Calculated properties

crystal	symmetry	system	method	heat of formation [eV/atom]
N4Nb2TaV	P-6m2	P-6m2-ordered, unlike-pair fraction 9%	r²SCAN	-1.3